Computed values

[rev-vdW-DF2] IrCl(CO)3* dissociation into IrCl(CO)2* and CO* on O-precovered Ir(111) (7.8 O/nm²), simulation cell of 1.03 nm² in the surface plane (remark: the layer rearranges into a higher form than its reference, and a lower one may exist): Ir-C distance in the transition state (breaking bond) = 3.00 Å, magnitude of the transition state's imaginary frequency (rigid slab) = 78 cm-1, net Bader charge on the adsorbate in the transition state = 0.04 e, zero-point correction to the forward barrier = -0.01 eV